Simulation summary

Q: What does r2SCAN on a learned potential's paths give for vacancy-mediated oxygen self-diffusion in BaNb7O9 in P4/mmm (path: the easiest)?
A: The migration barrier is 2.40 eV.

Task: estimate the RPA+ on HSE06's orbitals result for W migration by the interstitial mechanism in GaN (wurtzite, charge +2, unpaired electrons: 2) (remark: this method missed its lab check).
Answer: energy barrier for diffusion within the (0 0 1) plane 1.10 eV